crystal  symmetry  system  method  remark  cutoff phonon mean free path for 50% accumulation of κ_lat [nm]
rhombohedral GaInZnO4  #160  Cr_Ga, modeled as ordered, 1 x 10^20 defects per cm^3 of charge +1 and 2 unpaired spins, ignoring phonon scattering by free carriers, within the RTA at 300 K  r2SCAN + T-matrix and Boltzmann transport  this method missed its lab check on dopants that give free carriers; the defect's scattering is probably a little low; leaves out scattering by the defect's spin or reorientation; the real, disordered material conducts heat much less well  170